AlGaIn2S6 (#146) by r2SCAN → CBM effective mass 0.13 m_0
Al2CuGd (#166) by PBE+U → calculated lowest unoccupied minus highest occupied band energy on the Brillouin-zone sampling grid (can exceed the band gap, 0 if smaller than 0.1 eV) 0.00 eV
W3Mo5N8 (Cm), +3% biaxial strain in the (001) plane, other dimensions held by r2SCAN → calculated bandgap 0.00 eV
Sn2Ru2CeLa (#187) by PBEsol → crystal density 9.107 g/cm3, ⟨dNN⟩ 2.870 Å, a-axis length 4.694 Å, lattice parameter c 13.73 Å, avg. NN distance at the Ru site (3 neighbors) 2.711 Å
delta2-molybdenum mononitride, +4.5% uniaxial strain along [11-20], other dimensions held by PBE → N(E) within ~0.2 eV of EF 0.498 states/eV per atom, ⟨vF⟩ 6.512 10⁵ m/s, strain energy Es 32.56 meV/atom, axial stress under uniaxial loading (tensile positive) 21.81 GPa
Ru2MoTi (#123) by MACE-MPA-0 (machine-learned potential) → G_Hill 105.0 GPa, Young's modulus (Voigt–Reuss–Hill average) 277.8 GPa, stiffness matrix element C11 395.5 GPa, stiffness matrix element C12 146.1 GPa, stiffness matrix element C13 211.1 GPa, stiffness matrix element C33 438.2 GPa
Pb2CdMgO6 (#146) by PET-MAD-S 1.6 (machine-learned potential) → average volume per atom 13.1 Å3/atom
MoTiCN (#156), on the lattice of ZrMoCN by LDA → ⟨dNN⟩ 2.192 Å, avg. NN distance at the Ti site (6 neighbors) 2.238 Å